tetragonal Bi2FeScO6 in P4/mmm, tetragonal / LDA / spin polarisation near the Fermi level: -81.68 %
trigonal Sr2In6Sn in P-3m1, trigonal / HSE06 / volume per atom: 29 Å³ per atom